* tetragonal InGaAs₂(100) [zincblende (110)] contacted by hexagonal Ti(0001): r2SCAN+rVV10 with HSE06 band edges (remark: this method failed a lab check: a barrier's change between two metals on one substrate) Schottky barrier to the conduction band -0.23 eV, Schottky barrier to the valence band 0.79 eV
* rhombohedral Ba₂PCl(10-14)/cubic Ag₂O(100) stack: r2SCAN+rVV10 minimum interfacial distance 2.37 angstrom, interface dipole -1.01 eV
* CeO₂(110)/Rh(111) interface: r2SCAN+rVV10 (remark: this method failed a lab check: a work of adhesion's change between two substrates) work of separation (WoS) 1.71 J m-2, Wad (capped at 2γ_metal) 1.71 J m-2, contact angle θ 111 deg
* BiClTe on HfNCl: r2SCAN+rVV10 interfacial binding energy (Eb) 11.43 meV Å⁻², interface spacing 3.589 angstrom, interface dipole 0.076 eV
* AlₓGa₁₋ₓAs (x = 0.0625)–AlAs₁₋ₓPₓ (x = 0.125) heterointerface (substrate: GaAs(110)): HSE06 + spin-orbit coupling conduction band lineup (second layer measured from the first layer) 0.010 eV, valence band lineup (first layer measured from the second layer) 0.599 eV, calculated band gap of the first layer 1.377 eV, calculated band gap of the second layer 1.987 eV
* rhombohedral Ba₂BiSbO₆(10-14)/tetragonal InGaSb₂(112) [zincblende (110)] stack: r2SCAN+rVV10 work of interfacial separation 0.97 J m-2, minimum interfacial distance 1.85 angstrom, interface dipole -0.46 eV
* Al₀.₅Ga₀.₅As₀.₆₂₅Sb₀.₃₇₅–GaAs₁₋ₓSbₓ (x = 0.5625) heterointerface (substrate: InP(001)): HSE06 + spin-orbit coupling conduction band lineup (second layer measured from the first layer) -0.326 eV, valence band lineup (first layer measured from the second layer) -0.369 eV, calculated band gap of the first layer 1.388 eV, calculated band gap of the second layer 0.693 eV
* c-BN(001)–ScH₂ interface: r2SCAN with HSE06 band edges (remark: this method failed its lab check) Schottky barrier to the conduction band 3.30 eV, Schottky barrier to the valence band 2.48 eV
* wurtzite-derived Mg₂PN₃(100) grown on tetragonal Sr₃SiO₅(110): r2SCAN+rVV10 with HSE06 band edges valence band lineup (film measured from the substrate) 2.24 eV, conduction band lineup (film measured from the substrate) 1.78 eV
* film of crystalline Pt on a-Al₂O₃, interfacial oxygen 7 nm⁻²: r2SCAN with HSE06 band edges (remark: a learned potential made the glass; doubtful) Schottky barrier to the valence band 1.731 eV
* Si(111)–Zr₂Si interface, with interfacial Ca: r2SCAN with HSE06 band edges (remark: this method failed its lab check) Schottky barrier to the conduction band 0.37 eV, Schottky barrier to the valence band 0.75 eV
* PbFI/In2Se3-down vdW heterojunction: r2SCAN+rVV10 with HSE06 band edges conduction band lineup (top layer measured from the bottom layer) -0.182 eV